First-principles data

Compound	Space group	Method	Calculated band gap [eV]
ZnHgTe2	R3m	PBE+D3(BJ)	0.00